{"formula": "one Zr atom in Pd(100) (substitutional site, top surface layer)", "xc": "BEEF-vdW on rescaled rev-vdW-DF2 geometries", "remark": "the same calculation in rev-vdW-DF2 missed its lab check on pure metals", "substitution energy (Zr taken from solid Zr, Pd returned to solid Pd) [eV]": -3.06, "segregation energy (from the like site 3.9 Å deep, negative if this site is favored) [eV]": 0.83}
{"formula": "Br in place of one Ti atom 5.1 Å below the Si/Ti-terminated TiSi(210) surface", "case": "axes b < c < a", "xc": "r2SCAN+rVV10 on rescaled rev-vdW-DF2 geometries", "remark": "the same calculation in rev-vdW-DF2 missed its lab check on pure metals", "substitution energy (Br taken from gaseous HBr minus ½ H2, Ti returned to solid Ti) [eV]": 6.29}
{"formula": "Ge_Ti substitutional defect in amorphous TiB2", "case": "site-averaged", "xc": "RPBE on r2SCAN geometries", "remark": "not checked against measurements; a learned potential made the glass", "substitution energy (against bulk Ge and bulk Ti) [eV]": 3.53}
{"formula": "Zr_Ta substitutional defect in amorphous Ru37Ta37N26", "case": "site-averaged", "xc": "RPBE on r2SCAN geometries", "remark": "not checked against measurements; a learned potential made the glass; only 2 sites gave a value", "substitution energy (against bulk Zr and bulk Ta) [eV]": -0.67}
{"formula": "Ir in place of one Al atom in the top plane of the Al-terminated γ-TiAl(110) surface", "case": "indices of the four-atom cell", "xc": "BEEF-vdW on rescaled rev-vdW-DF2 geometries", "remark": "the same calculation in rev-vdW-DF2 missed its lab check on pure metals", "substitution energy (Ir taken from solid Ir, Al returned to solid Al) [eV]": -0.63, "segregation energy (from the like site 5.5 Å deep, negative if this site is favored) [eV]": 0.29}
{"formula": "one Ir_Si substitutional defect at 5.1 Å depth under the C49-TiSi2(021) surface with Si termination", "case": "a < c < b setting", "xc": "r2SCAN+rVV10 on rescaled rev-vdW-DF2 geometries", "remark": "the same calculation in rev-vdW-DF2 missed its lab check on pure metals; the real surface would probably be partly covered by its own adatoms", "substitution energy (Ir taken from solid Ir, Si returned to solid Si) [eV]": 0.14}
{"formula": "Ta_Mo in Mo(111) (site depth 5.2 Å)", "xc": "r2SCAN+rVV10 on rescaled rev-vdW-DF2 geometries", "remark": "the same calculation in rev-vdW-DF2 missed its lab check on pure metals", "substitution energy (Ta taken from solid Ta, Mo returned to solid Mo) [eV]": -0.39}
{"formula": "one niobium atom incorporated in delta-phase Ni2Si at the silicon lattice site 3.1 Å below the (100) surface terminated by nickel", "case": "crystal axes b, a, c in order of increasing length", "xc": "RPBE on rescaled rev-vdW-DF2 geometries", "remark": "the same calculation in rev-vdW-DF2 missed its lab check on pure metals; the clean slab may be magnetic", "substitution energy (Nb taken from solid Nb, Si returned to solid Si) [eV]": 1.72}